Simulation summary

formula	symmetry	method	result
BaAlSiF	P4/nmm	HSE06 hybrid DFT	incompressibility 53 GPa
La2Pd2O5	P42/m	r2SCAN meta-GGA	wavenumber of the lowest-lying optical phonon at the Brillouin zone centre (negative if imaginary) 98.01 cm⁻¹; mean high-frequency relative permittivity 6.573; static refractive index n(0) averaged over directions 2.564